Simulation summary

Compound; Space group; Case; Functional; Energy difference ΔE with respect to the unstrained lattice [meV per atom]; Mean in-plane stress σ_∥ (positive = tensile) [GPa]
NpSn3; Pm-3m, #221; under biaxial strain of +4.5% in the (001) plane, other dimensions fixed; PET-OMat-S (machine-learned potential); 33.92; 4.454
ordered CaNiSi0.75Ge0.25; R3, #146; under biaxial strain of +4.5% in the (0001) plane, other dimensions fixed; SevenNet-0 (machine-learned potential); 32.90; 5.461